* clean NiSi(010) slab (Miller indices referred to the Pnma cell with b shortest), surface Si atom (bonded to 6 Ni, and to Zr of the adsorbate; 1.4 Å below the adsorbate-free surface's top heavy atom) beside intact adsorbed ZrCl4, coverage 0.89 per nm²: r²SCAN+rVV10 (remark: the thin slab distorts; the surface is metastable, as it has a lower form; a bond of the surface opens) shortest Si-Ni bond distance 2.33 Å, longest Si-Ni bond distance 2.47 Å, bond length between surface Si and adsorbate Zr 2.80 Å